Simulation summary

HfSn2 in Fddd by r2SCAN → interband ε2 (3 eV) 21, interband ε2 (5 eV) 13
CoIr$_4$Ga$_3$ in I4/mmm, No. 139 by r2SCAN → interband ε2 (0.5 eV) 14, interband ε2 (0.75 eV) 16, interband ε2 (1 eV) 18, interband ε2 (1.25 eV) 20, interband ε2 (1.5 eV) 21, interband ε2 (2 eV) 20
Zr$_4$Au$_2$In$_5$ in P2/m, No. 10 by r2SCAN → interband ε2 (0.5 eV) 60, interband ε2 (0.75 eV) 41, interband ε2 (1 eV) 33, interband ε2 (1.25 eV) 27, interband ε2 (1.5 eV) 26, interband ε2 (2 eV) 22
HfPdAuZn in F$\bar{4}$3m, No. 216 by r2SCAN → interband ε2 (3 eV) 7.2, interband ε2 (5 eV) 8.2
TiMo in Imma, No. 74 by r2SCAN → interband ε2 (0.5 eV) 116, interband ε2 (0.75 eV) 49, interband ε2 (1 eV) 34, interband ε2 (1.25 eV) 26, interband ε2 (1.5 eV) 23, interband ε2 (2 eV) 28
Y3Rh7Ge4 in C2/m by r2SCAN → interband ε2 (0.5 eV) 84, interband ε2 (0.75 eV) 52, interband ε2 (1 eV) 36, interband ε2 (1.25 eV) 32, interband ε2 (1.5 eV) 29, interband ε2 (2 eV) 23
Mg$_2$Rh$_3$Ir$_3$B$_4$ in Pm, No. 6 by r2SCAN → interband ε2 (3 eV) 10, interband ε2 (5 eV) 8.3
CaLa$_2$Pd$_3$ in P4/mmm, No. 123 by r2SCAN → interband ε2 (3 eV) 8.0, interband ε2 (5 eV) 8.5
Lu$_5$Ir$_2$ in C2/c, No. 15 by r2SCAN → interband ε2 (0.5 eV) 86, interband ε2 (0.75 eV) 52, interband ε2 (1 eV) 32, interband ε2 (1.25 eV) 19, interband ε2 (1.5 eV) 16, interband ε2 (2 eV) 15
Au$_4$Si in Im$\bar{3}$m, No. 229 by r2SCAN → interband ε2 (3 eV) 5.9, interband ε2 (5 eV) 5.5
SrPt3O4 in Pm-3n by r2SCAN → interband ε2 (3 eV) 7.7, interband ε2 (5 eV) 3.8
PdCuAu$_6$ in P4/mmm, No. 123 by r2SCAN → interband ε2 (3 eV) 8.7, interband ε2 (5 eV) 4.8
Er4Os7Ge6 in Im-3m by r2SCAN → interband ε2 (0.5 eV) 33, interband ε2 (0.75 eV) 31, interband ε2 (1 eV) 23, interband ε2 (1.25 eV) 19, interband ε2 (1.5 eV) 24, interband ε2 (2 eV) 14
Mn$_3$B$_4$ in Immm, No. 71 by r2SCAN → interband ε2 (3 eV) 12, interband ε2 (5 eV) 8.8
Mo3Ga8 in C2/m by r2SCAN → interband ε2 (0.5 eV) 8.9, interband ε2 (0.75 eV) 9.0, interband ε2 (1 eV) 10, interband ε2 (1.25 eV) 12, interband ε2 (1.5 eV) 14, interband ε2 (2 eV) 19
ScMgRhIn$_3$ in Pmma, No. 51 by r2SCAN → interband ε2 (3 eV) 17, interband ε2 (5 eV) 7.1
NbCoAl$_2$ in P4/mmm, No. 123 by r2SCAN → interband ε2 (3 eV) 17, interband ε2 (5 eV) 8.2
CaGaBi2 in P4/mmm by r2SCAN+rVV10 → interband ε2 (3 eV) 7.5, interband ε2 (5 eV) 5.7
La2NiC4 in Ibam by r2SCAN → interband ε2 (0.5 eV) 31, interband ε2 (0.75 eV) 22, interband ε2 (1 eV) 19, interband ε2 (1.25 eV) 18, interband ε2 (1.5 eV) 9.9, interband ε2 (2 eV) 12
Ni2Pd3Au in P4/mmm by r2SCAN → interband ε2 (3 eV) 11, interband ε2 (5 eV) 4.7
Zr2CuAl in Amm2 by r2SCAN → interband ε2 (3 eV) 11, interband ε2 (5 eV) 6.6
Pd2AuAs in Cmcm by r2SCAN → interband ε2 (3 eV) 13, interband ε2 (5 eV) 8.0
fcc erbium trihydride by r2SCAN → interband ε2 (3 eV) 11, interband ε2 (5 eV) 6.1
SrCo$_2$P$_2$N in I4/mmm, No. 139 by r2SCAN → interband ε2 (3 eV) 8.2, interband ε2 (5 eV) 5.2
Ag5SbSe5 in C2/m by r2SCAN → interband ε2 (0.5 eV) 38, interband ε2 (0.75 eV) 23, interband ε2 (1 eV) 11, interband ε2 (1.25 eV) 7.6, interband ε2 (1.5 eV) 9.2, interband ε2 (2 eV) 9.5
Pd$_4$Pt$_2$Au$_3$ in C2/m, No. 12 by r2SCAN → interband ε2 (3 eV) 11, interband ε2 (5 eV) 4.8
Hf$_4$CP$_2$N in P$\bar{3}$m1, No. 164 by r2SCAN → interband ε2 (3 eV) 13, interband ε2 (5 eV) 8.0
ordered Ba$_{0.5}$Ca$_{0.5}$Pd in R$\bar{3}$m, No. 166 by r2SCAN → interband ε2 (3 eV) 8.1, interband ε2 (5 eV) 3.2
MgRu$_5$Al$_6$ in Immm, No. 71 by r2SCAN → interband ε2 (0.5 eV) 21, interband ε2 (0.75 eV) 26, interband ε2 (1 eV) 25, interband ε2 (1.25 eV) 23, interband ε2 (1.5 eV) 23, interband ε2 (2 eV) 20
YTiGe in I4/mmm, No. 139 by r2SCAN → interband ε2 (0.5 eV) 23, interband ε2 (0.75 eV) 23, interband ε2 (1 eV) 19, interband ε2 (1.25 eV) 15, interband ε2 (1.5 eV) 16, interband ε2 (2 eV) 19
Pt$_5$AuZn$_2$ in Pbam, No. 55 by r2SCAN → interband ε2 (3 eV) 13, interband ε2 (5 eV) 5.6
Mg$_3$Pd$_{12}$Sn in P4/mmm, No. 123 by r2SCAN → interband ε2 (0.5 eV) 123, interband ε2 (0.75 eV) 63, interband ε2 (1 eV) 36, interband ε2 (1.25 eV) 24, interband ε2 (1.5 eV) 22, interband ε2 (2 eV) 19